DFT results

r²SCAN+rVV10 predicts that the reaction [C4H10Si]* + Ru(tmm)(CO)3 → [C4H10Si]Ru(tmm)(CO)2* + CO (Ru(tmm)(CO)3 = tricarbonyl(trimethylenemethane)ruthenium) at a full inhibitor layer of butylsilane (bound by SiH3(nBu) → SiC4H10* + H2; 6.3 per nm²), less one molecule per cell, on bare Ru(0001) (1.57 nm² cell) (remark: not checked against measurements; a structure isn't fully relaxed; from a constrained structure, not a true saddle; the reference layer relaxed to a lower form) has a saddle-point energy relative to the isolated reactants of 6.34 eV and a ΔE‡ (from the adsorbed state) of 6.76 eV.
HSE06-D3(BJ)//r²SCAN+rVV10 predicts that the reaction [C7H5O2]* + Hf(NMe2)4 → NMe2* + [C7H5O2]Hf(NMe2)3* (Hf(NMe2)4 = tetrakis(dimethylamido)hafnium) at a full inhibitor layer of benzoic acid (bound by PhCOOH + OH* → C7H5O2* + H2O; 5.0 per nm²), less one molecule per cell, on amorphous HfO2 with 6.7 OH per nm² (1.19 nm² cell) (remark: not checked against measurements; from a constrained structure, not a true saddle; one patch of a glass that a learned potential made) has a saddle-point energy relative to the isolated reactants of 3.11 eV and a ΔE‡ (from the adsorbed state) of 3.91 eV.
r²SCAN+rVV10 gives the reaction MoO2Cl2 → MoO2Cl* + Cl* at a full inhibitor layer of butanethiol (bound by BuSH → C4H9S* + ½ H2; 6.1 per nm²), less one molecule per cell, on pristine W(110) (1.48 nm² supercell) (remark: not checked against measurements; the inhibitors move aside, over an unknown barrier; the reference layer relaxed to a lower form; the top may be a constrained point on the way into the layer) a saddle-point energy relative to the isolated reactants of -0.88 eV.
rev-vdW-DF2//r²SCAN+rVV10 predicts that the reaction Ru(tmm)(CO)3 → Ru(tmm)(CO)2* + CO* (Ru(tmm)(CO)3 = tricarbonyl(trimethylenemethane)ruthenium) at a full inhibitor layer of 1-hexene (bound by BuCHCH2 → C6H11* + ½ H2; 2.7 per nm²), less one molecule per cell, on bare Cu(111) (1.48 nm² cell) (remark: not checked against measurements; an unconfirmed saddle; the inhibitors move aside, over an unknown barrier) has a saddle-point energy relative to the isolated reactants of 0.00 eV, a ΔE‡ (from the adsorbed state) of 0.46 eV and a shift of the transition-state energy by the inhibitor, inhibited less uninhibited surface, each at its best site of 0.05 eV.